* amorphous TaC, melt-quenched: DFT-PBEsol (remark: some light atoms bonded to each other; a learned potential made the glass) density of states at the Fermi level 0.35 states/(eV atom), energy above the Fm-3m crystal 0.608 eV/atom
* Ir (space group Fm-3m), free-standing 0.77 nm thick (100) film, 4 atomic layers, with 6.7 F atoms/nm² adsorbed in an ordered layer on the top face: PBEsol + non-self-consistent spin-orbit coupling on rescaled r2SCAN geometries density of states at the Fermi level (per atom of the conductor) 1.27 states/(eV atom)
* Rh (space group Fm-3m), free-standing 2.29 nm thick (110) film, 17 atomic layers: DFT-r2SCAN (remark: magnetic here, unlike the bulk, perhaps spuriously; functionals differ widely on its moments) density of states at the Fermi level 1.29 states/(eV atom)
* ZrSi2 (space group Cmcm), antisite disorder, long-range order parameter 0.89, where 1 is ordered and 0 random: LDA on PBEsol geometries density of states at the Fermi level 0.28 states/(eV atom), energy above the perfect crystal 0.134 eV/atom